Calculated properties

Task: estimate the PBEsol result for CsErCdSe<sub>3</sub> (space group Cmcm).
Answer: total magnetic moment per atom 0.49 μB/atom